Calculations on a (110) slab of elpasolite Rb2NaNiF6 (5.9 Å film) with HSEsol yield a net moment of 0.10 μB per atom. With HSE06, we obtain for Zr2TiSnO8 [Pmma] a volume of 12.0 Å³ per atom. With r²SCAN, we obtain for EuCuOSe [P4/nmm] a density of states within about 0.4 eV of the Fermi level of 0.697 states/eV per atom, a spin polarisation near the Fermi level of 68.45 % and a largest spin moment on one atom of 6.058 μB. With HSE06, we obtain for Si replacing Ga (site 2 of 2) in Ga3Al2B3P8 [P222] (1 in 6) a calculated widest gap near the Fermi level of 1.283 eV and a calculated gap between filled and empty levels of 0.000 eV.